First-principles data

Calculations on Ca2ScO3 (Immm) with r2SCAN meta-GGA yield a ratio of absorption cross-section to particle volume for a small sphere suspended in water at wavelengths of 400 to 700 nm of 19 μm²/μm³ and a ratio of absorption cross-section to particle volume for a small sphere suspended in water at wavelengths of 700 to 1350 nm of 47 μm²/μm³.

With r2SCAN meta-GGA, we obtain for SrPt3Ge (Cmcm) (remark: metallic, and in good metals electrons carry most of the heat) a K/G of 4.19, a speed of sound (longitudinal) of 3.73 km s⁻¹, a transverse sound velocity of 1.59 km s⁻¹, an average acoustic velocity of 1.79 km s⁻¹, a Debye temperature of 199 K and a κ_ph,min of 0.53 W/(m K).

Calculations on MoCr2Pt9 (P4/mmm) with r2SCAN meta-GGA yield a net spin moment of 0.6 μB per atom.

With r2SCAN meta-GGA, we obtain for Cs2LiAlH6 (P-3m1) an average volume per atom of 16 Å³ per atom.

With r2SCAN meta-GGA, we obtain for MnNiSi (Pnma) an average volume per atom of 12 Å³ per atom.

Calculations on Sc3Zr3NiTe2 (P-62m) with r2SCAN meta-GGA yield a PDOS(E_F) of scandium 3d orbitals per eV per atom of Sc of 0.84, a PDOS(E_F) of zirconium 4d orbitals per eV per atom of Zr of 1.16, a PDOS(E_F) of nickel 3d orbitals per eV per atom of Ni of 0.38, a PDOS(E_F) of tellurium 5s orbitals per eV per atom of Te of 0.003 and a PDOS(E_F) of tellurium 5p orbitals per eV per atom of Te of 0.073.

Calculations on Zr3Te4 (C2/m) with r2SCAN+rVV10 yield an average Bader volume per Zr atom of 16.3 Å³ and an average Bader volume per Te atom of 35.4 Å³.

Calculations on Sr2La2MgRuO8 (P-1) with r2SCAN meta-GGA yield an elastic stiffness constant C24 of -16.8 GPa, an elastic stiffness constant C25 of 7.0 GPa, an elastic stiffness constant C26 of 3.2 GPa, an elastic stiffness constant C34 of -9.8 GPa, an elastic stiffness constant C35 of -4.3 GPa and an elastic stiffness constant C36 of -6.7 GPa.

With r2SCAN meta-GGA, we obtain for Pt5AgGe (P4/mmm) a Ge 4p electron count per atom (filled states) of 2.7 and an occupied Ge 4p band centre relative to E_F of -4.89 eV.

Calculations on C7H14Cl2O3 (Pmn21) with r2SCAN+rVV10 yield a CBM effective mass of 5.30 mₑ.

Calculations on Tl4SnSe3 (I4/mcm) with r2SCAN+rVV10 yield a PDOS(E_F) of thallium 6s orbitals per eV per atom of Tl of 0.003, a PDOS(E_F) of thallium 6p orbitals per eV per atom of Tl of 0.001, a PDOS(E_F) of tin 5s orbitals per eV per atom of Sn of 0.00, a PDOS(E_F) of tin 5p orbitals per eV per atom of Sn of 0.003 and a PDOS(E_F) of selenium 4p orbitals per eV per atom of Se of 0.005.

With r2SCAN meta-GGA, we obtain for SrCaSi2 (Pmc21) an average imaginary part of the interband relative permittivity (800–2500 nm) of 9.5.